Calculated properties

- rhombohedral calcium nitride (Ca<sub>2</sub>N) (R-3m): WC (remark: doubtful: it includes the strain energy of another functional's geometry) formation enthalpy -1.05 eV/atom
- ordered ScSbSe<sub>2</sub>Te<sub>0.5</sub>S<sub>0.5</sub>, two-dimensional (2D) nanosheet: GGA-PBE (remark: doubtful: it includes the strain energy of another functional's geometry) enthalpy of mixing from the two-dimensional end members ScSbSe<sub>2</sub>Te and ScSbSe<sub>2</sub>S of the same structure type -2.264 meV atom⁻¹
- rhombohedral cesium neodymium telluride (CsNdTe<sub>2</sub>) (R-3m), (11-20) slab, 4.6-Å-thick slab: GGA-PBEsol (remark: not the ground state) density of electronic states g(E) within roughly 0.2 eV on either side of the Fermi level 1.810 states/eV per atom, degree of spin polarisation around E<sub>F</sub> 99.98 %, largest atomic spin magnetic moment 2.999 μB
- monoclinic Al<sub>4</sub>N<sub>3</sub>F<sub>3</sub> (C2), (100) slab, 12.3-Å-thick slab: HSE06@PBE electron affinity (EA) 2.86 eV
- rhombohedral ScInAlGaO<sub>6</sub> (R3): MACE-MPA-0 (machine-learned potential) formation enthalpy -2.59 eV/atom
- orthorhombic zinc arsenide (ZnAs) (Pbca), (001) slab, 11.5-Å-thick slab: PET-OMat-S (machine-learned potential) surface energy 0.39 J m⁻²
- trigonal Pb<sub>6</sub>SeTe<sub>5</sub> (P-3m1), (10-10) slab, 7.8-Å-thick slab: HSE06@PBE calculated lowest direct bandgap 1.142 eV
- trigonal TaGeSi (P3<sub>2</sub>12), (0001) slab, 8.9-Å-thick slab: GGA-PBEsol electron work function 4.33 eV
- Ga3AsSb2 (I-4m2): r2SCAN meta-GGA lattice constant a 4.229 Å, lattice constant c 17.94 Å
- orthorhombic SnGeSi (Ima2), (100) slab, 4.1 Å layer with hydrogen surface passivation: RPBE VBM depth below vacuum 4.86 eV
- cubic copper oxide (Cu<sub>2</sub>O) (Pn-3m), v<sub>O</sub>[0] center, 24 atoms/cell: PBE0 calculated widest band gap in the vicinity of the Fermi level 2.929 eV, calculated HOMO-LUMO energy gap ΔE<sub>HL</sub> 2.929 eV [experimental value: undoped Cu2O (Pn-3m): band gap 2.2 eV (direct)]
- cubic ordered Mg<sub>0.5</sub>Cd<sub>0.5</sub>Ag (Fm-3m), Cd<sub>Ag</sub>[0] center, vs. pure elements, 32 atoms/cell: RPBE (remark: doubtful: it includes the strain energy of another functional's geometry) formation energy 0.35 eV
- orthorhombic tin lead sulfide (SnPb<sub>2</sub>S<sub>3</sub>) (Immm), (100) slab, 8.3-Å-thick slab: GGA-PBEsol calculated energy band gap 0.99 eV
- alpha-quartz SiO<sub>2</sub>, (0001) slab, 10.9-Å-thick slab: GGA-PBEsol calculated energy band gap 3.71 eV [experimental value: bulk SiO2 (quartz, P3121): band gap 9.0 eV (approximate)]
- tetragonal Ti-Nb-Ru-Al compound TiNbRuAl<sub>2</sub> (I4mm), (110) slab, 6.5-Å-thick slab: DFT-LDA (remark: doubtful: it includes the strain energy of another functional's geometry) surface energy 2.12 J m⁻²
- orthorhombic Ti-Ta-Al compound TiTaAl<sub>6</sub> (Cmmm), In<sub>Al</sub> center (site 3 of 3), 1 out of 24: GGA-PBEsol ΔE<sub>sub</sub> 0.95 eV